Simulation summary

Calculations on the (11-20) surface of rhombohedral FePt (iron platinum) (R-3m) (8.1 Å thick film) with PET-OMat-S (machine-learned potential) yield a γ_surf of 2.11 J/m2.
With r2SCAN, we obtain for the (111) surface of cubic Mn (manganese) (Fm-3m) (14.0 Å thick film) (remark: doubtful) a γ_surf of 2.85 J/m2.
With PBE+D3(BJ), we obtain for rhombohedral InAlTe3(0001) (R-3) (19.5 Å thick film) (remark: doubtful: it includes the strain energy of another functional's geometry) a γ_surf of 0.22 J/m2.
With TPSS, we obtain for the (010) surface of orthorhombic GeSe2 (germanium diselenide) (Fdd2) (15.7 Å thick film) (remark: doubtful: it includes the strain energy of another functional's geometry) a γ_surf of 0.17 J/m2.
With PBEsol, we obtain for orthorhombic CdHgZnTe3(010) (Imm2) (9.0 Å thick film) a γ_surf of 0.25 J/m2.
Calculations on the (11-20) surface of MgZrO3 (R3c) (8.0 Å film) with PBE yield a γ_surf of 1.42 J/m2.
Calculations on the (10-10) surface of Mg5Ge (R32) (6.3 Å film) with PBE yield a γ_surf of 0.64 J/m2.
With SevenNet-0 (machine-learned potential), we obtain for monoclinic IrPtSi2(001) (P21/m) (12.1 Å thick film) a γ_surf of 0.92 J/m2.
Experimentally, TiO2 (rutile, P42/mnm) has a mean surface energy of 2.2 J/m² (surface enthalpy). With PBEsol, we obtain for rutile titanium dioxide(110) (P42/mnm) (9.6 Å thick film) (remark: doubtful: it includes the strain energy of another functional's geometry) a γ_surf of 0.86 J/m2.
Experiment gives Zr (α (hcp), P63/mmc) a mean surface energy of 1.9 J/m². With PBE, we obtain for ω-zirconium(0001) (P6/mmm) (14.7 Å thick film) a γ_surf of 2.01 J/m2.
Calculations on the (010) surface of LiCaN (Pnma) (5.4 Å film) with TPSS (remark: doubtful: it includes the strain energy of another functional's geometry) yield a γ_surf of 1.10 J/m2.
With rVV10, we obtain for the (100) surface of orthorhombic TiSi (titanium monosilicide) (Cmmm) (9.0 Å thick film) (remark: doubtful: it includes the strain energy of another functional's geometry) a γ_surf of 1.70 J/m2.
With PBE, we obtain for tetragonal BaAl4(100) (I4/mmm) (18.1 Å thick film) (remark: doubtful: it includes the strain energy of another functional's geometry) a γ_surf of 0.75 J/m2.
Calculations on the (010) surface of Ag2CuSn (P21/m) (4.6 Å film) with rev-vdW-DF2 (remark: doubtful: it includes the strain energy of another functional's geometry) yield a γ_surf of 0.75 J/m2.
Calculations on rhombohedral In4AlP3Sb2(11-20) (R3m) (4.3 Å thick film) with PBEsol yield a γ_surf of 0.47 J/m2.
With PBEsol, we obtain for hexagonal ZrWC2(11-20) (P-6m2) (9.1 Å thick film) a γ_surf of 2.73 J/m2.
With r2SCAN, we obtain for the (010) surface of YIn2GaN4 (Cm) (8.9 Å film) a γ_surf of 1.25 J/m2.
Calculations on the (110) surface of monoclinic WP2 (tungsten diphosphide) (C2/m) (5.8 Å thick film) with PET-MAD-S 1.6 (machine-learned potential) yield a γ_surf of 1.42 J/m2.
With r2SCAN, we obtain for tetragonal AgCoAl(100) (I4mm) (4.3 Å thick film) a γ_surf of 1.94 J/m2.
In experiments on Nb (Im-3m), the mean surface energy is 2.1 J/m² (high temperature, near melting point). With EAM (force field), we obtain for the (001) surface of Nb (niobium) (8.2 Å thick film) a γ_surf of 2.37 J/m2.
Calculations on trigonal RhRu2(10-11) (P-3m1) (11.0 Å thick film) with LDA yield a γ_surf of 3.65 J/m2.
Experimentally, the (001) surface of MgO (Fm-3m) has a surface energy of 1.2 J/m² ((001) face, extrapolated to 0 K). With LDA, we obtain for the (001) surface of MgO (magnesium oxide) (8.4 Å thick film) a γ_surf of 1.27 J/m2.
Calculations on tetragonal ScInN2(110) (P4/mmm) (4.6 Å thick film) with PET-MAD-S 1.6 (machine-learned potential) yield a γ_surf of 1.09 J/m2.
With RPBE, we obtain for the (010) surface of W3Mo2 (Fmmm) (8.9 Å film) (remark: doubtful: it includes the strain energy of another functional's geometry) a γ_surf of 3.07 J/m2.